Computed values

We ran RPBE//rev-vdW-DF2 on the reaction hfac* + HCOOH* → Hhfac* + HCOO* on Rh(111) (Hhfac: hexafluoroacetylacetone (enol), hfac: hexafluoroacetylacetonate) (remark: a lower minimum lies just before the saddle) and found that its activation barrier from reactants adsorbed at infinite separation is 0.15 eV.

When Cu on Ge's site in diamond-cubic Ge (Fd-3m) (net spin 1 μB at charge 0 and 2 μB at charge -1) is calculated with HISS (remark: the spin is unsure; the carrier changes its orbital on the way; such barriers missed their lab check, and real ones can be far lower), the nonradiative hole capture barrier in the Marcus approximation, charge state -1 before capture is 0.07 eV.

When an O atom (bonded to 4 In; 2.88 Å from the defect) at an O vacancy (charge 0; the missing O was bonded to 3 In; nearest metals In at 1.7 Å, In at 1.8 Å, In at 2.8 Å, In at 3.3 Å and In at 3.7 Å) in non-crystalline In-Zn oxide of metal composition In:Zn = 2:1 is calculated with LAK on r²SCAN geometries (remark: such values missed their lab check; a learned potential made the glass), the electric quadrupole coupling constant C_Q of the O-17 nucleus is -1.04 MHz.

We ran ωB97M(2)//PBE0-D3(BJ) on the gas-phase reaction Zr(SiH3)Cl3 → Zr(SiH3)Cl2 + Cl (remark: not checked against measurements) and found that its BDE at 298 K is 499.2 kJ mol⁻¹.